Computed values

LDA run on Lu2Ge2O5 [P-3m1] finished: strong-absorption onset (α = 10 μm⁻¹) = 2.241 eV, reflectance at 589 nm = 25.31 %, optical constant n at 589 nm = 2.969, imaginary refractive index (589 nm) = 0.386, optical constant n at 193 nm = 2.063, imaginary refractive index (193 nm) = 1.496